Computed values

Q: What does GGA-PBEsol give for substitutional Ti on the Np site (TiNp) in Th3P4-type As$_{4}$Np$_{3}$ (doped with 16.7% titanium)?
A: The electronic DOS in a window of about ±0.4 eV centered on the Fermi energy is 2.138 states/eV per atom, the spin polarization near the Fermi level is 82.87 %, the net magnetic moment of the simulation cell (spin only) is 15.34 Bohr magnetons and the largest single-site spin moment (m$_{max}$) is 2.968 Bohr magnetons.